formula; space group; method; d-orbital contribution to the valence band maximum from PBEsol+U+V [%]; mean linear-response U [eV]; mean linear-response V (metal–ligand) [eV]
barium manganese carbonate; R-3; PBEsol+U+V; 6; 7.19; 1.28